Simulation summary

We ran r2SCAN on a Ta5W4B2(131) slab [Cmmm] and found that its work function φ is 4.42 eV.

When a Pd2Ga2Al(0001) slab [P-3m1] is calculated with r2SCAN, the work function φ is 4.58 eV.

We ran r2SCAN+rVV10 on a PdPt2Te3(10-16) slab [P63/mmc] and found that its work function φ is 4.88 eV.

When a C49-TiSi2(021) slab is calculated with r2SCAN, the work function φ is 4.85 eV. In the lab, TiSi2 (Fddd) shows a work function of 3.95 eV.

When a Sc2BeC2(110) slab [I4/mmm] is calculated with r2SCAN, the work function φ is 4.00 eV.

When a Tc5Si3(10-11) slab [P63/mcm] is calculated with r2SCAN, the work function φ is 4.63 eV.

When an In4Se5(321) slab [I4/m] is calculated with r2SCAN, the work function φ is 4.46 eV.

When an YNiZnSi2(110) slab [I-4m2] (without spin polarization) is calculated with PBEsol, the work function φ is 4.17 eV.

We ran r2SCAN on an Y3RuSe2(010) slab [Immm] and found that its work function φ is 3.23 eV.

When a Cs2In2Sb2I(107) slab [Immm] is calculated with r2SCAN+rVV10, the work function φ is 3.50 eV.

When a PbTh2O2(116) slab [I4/mmm] is calculated with r2SCAN, the work function φ is 2.97 eV.

When a Cu7Ge2(10-10) slab [P-62m] is calculated with r2SCAN, the work function φ is 4.57 eV.

When a ScZrPd6(113) slab [P4/mmm] is calculated with r2SCAN, the work function φ is 4.35 eV.

When a TaMo3(114) slab [Imma] is calculated with r2SCAN, the work function φ is 4.55 eV.

When a Pt3Al4Si4(051) slab [Ibam] is calculated with r2SCAN, the work function φ is 4.70 eV.

We ran r2SCAN+rVV10 on a Hf2B3(010) slab [Cmcm] and found that its work function φ is 4.08 eV.

When a CaPd4As2(211) slab [P42/mnm] is calculated with r2SCAN, the work function φ is 4.38 eV.

When the (101) surface of MgSi [P21/m] is calculated with r2SCAN, the work function φ is 3.16 eV.

When a Tc5BeSi2(100) slab [I4/mcm] is calculated with r2SCAN, the work function φ is 5.01 eV.

We ran r2SCAN on a CaPb5(061) slab [Cmmm] and found that its work function φ is 3.68 eV.

When the (010) surface of LiThSb2 [Pbcm] is calculated with r2SCAN+rVV10, the work function φ is 4.15 eV.

When a Ta2O3F3(100) slab [I213] is calculated with r2SCAN, the work function φ is 5.16 eV.

We ran r2SCAN+rVV10 on a Zn3SbTe2(11-20) slab [P3m1] and found that its work function φ is 4.73 eV.

We ran r2SCAN on a V2C(201) slab [Pnma] and found that its work function φ is 4.04 eV.

We ran r2SCAN on a Ta2W3Si10(041) slab [C2/m] and found that its work function φ is 4.88 eV.

We ran r2SCAN on a Nb2MoSe(110) slab [P42/nbc] and found that its work function φ is 3.85 eV.

We ran r2SCAN on an Y3N2S(01-12) slab [P-3m1] and found that its work function φ is 1.79 eV.

When a Ta4As3(10-1) slab [C2/m] is calculated with r2SCAN+rVV10, the work function φ is 4.03 eV.

We ran r2SCAN on the (110) surface of TiTa5W5B2 [Amm2] and found that its work function φ is 4.78 eV.

When a Sc3SnB(110) slab [Pm-3m] is calculated with PBEsol, the work function φ is 2.58 eV.

We ran r2SCAN on an Y2MoRu3(01-12) slab [R-3m] and found that its work function φ is 3.63 eV.

When the (001) surface of LuHfPt2Sn2 [I-42d] is calculated with r2SCAN, the work function φ is 4.29 eV.